First-principles data

According to SevenNet-0+D3(BJ) (machine-learned potential), AsO3Sc (#160) has a lowest zone-center optical phonon frequency (negative if imaginary) of 143.0 cm^-1. At the DFT-LDA level, In4N5Ti (#119) shows a theoretical VBM–CBM gap of 0.0 eV. At the GGA-PBEsol level, AlGa2Sb3 (#36) (remark: without LO-TO splitting) shows a highest phonon wavenumber at q = 0 (without LO–TO splitting) of 306 cm^-1. At the r²SCAN level, Ga3AlPSb3 (Amm2) (on the lattice of Ga3AlPAs3) shows a lowest zone-center optical phonon frequency (negative if imaginary) of -34.64 cm^-1. According to HSE, Cd3MnSe4 (#111) (in the unit cell of MnHg3Se4) has a highest spin magnetic moment among all atomic sites of 4.493 μ_B. At the r2SCAN+D4+SOC level, Al3InP2Sb2 (#160) shows a theoretical minimum vertical band gap of 0.742 eV. According to HSEsol, A15-type GeV3 has an electronic DOS in a window of about ±0.2 eV centered on the Fermi energy of 1.039 states/eV per atom. According to r²SCAN, Au3InSc4 (#166) (at a pressure of 1.5 GPa) has an electronic DOS in a window of about ±0.2 eV centered on the Fermi energy of 0.660 states/eV per atom.